Al1 Zn1 (space group P-6m2) by r2SCAN (remark: doubtful: it includes the strain energy of another functional's geometry) -> ΔE_f 0.08 eV/atom
NbCoSi2 (space group P4/mmm) by PBE -> ΔE_f -0.28 eV/atom
ordered In0.5Al0.5N (space group I-42d) by PBE -> ΔE_f -0.59 eV/atom
FeB-type LaCu by PBEsol -> ΔE_f -0.14 eV/atom
Ga1 In7 Se7 Te1 (space group P3m1) by vdW-DF-C09 -> ΔE_f -0.46 eV/atom
Cu1 Ir1 Ti2 (space group P2_1/m) by r2SCAN -> ΔE_f -0.40 eV/atom
B2 Ga2 N3 P1 (space group Amm2) by PBE (remark: doubtful: it includes the strain energy of another functional's geometry) -> ΔE_f -0.12 eV/atom
Cd2 S3 Se1 Zn2 (space group P3m1) by PBEsol -> ΔE_f -0.66 eV/atom
ordered Sn2.25Si0.75O4 (space group C222) by SCAN (remark: doubtful: it includes the strain energy of another functional's geometry) -> ΔE_f -1.89 eV/atom
HfZn2Ge (space group P4/mmm) by PET-OMat-S (machine-learned potential) -> ΔE_f -0.31 eV/atom
CaMgF2I2 (space group R-3m) by PBE -> ΔE_f -1.94 eV/atom
PbSi5C5Sn (space group Cm) by PW91 (remark: doubtful: it includes the strain energy of another functional's geometry) -> ΔE_f 0.37 eV/atom
CaPbTi2O6 (space group Amm2) by MACE-MPA-0 (machine-learned potential) -> ΔE_f -2.89 eV/atom
Fe10 Sc1 Si2 (space group Immm) by PBE -> ΔE_f -0.25 eV/atom
Hg1 S1 Se1 Te2 Zn3 (space group Cm) by PET-OMat-S (machine-learned potential) -> ΔE_f -0.46 eV/atom
Ba3 Se1 Te2 (space group P3m1), P3m1-type order, 31% pairs of dissimilar atoms by PBE (remark: doubtful: it includes the strain energy of another functional's geometry) -> ΔE_f -1.81 eV/atom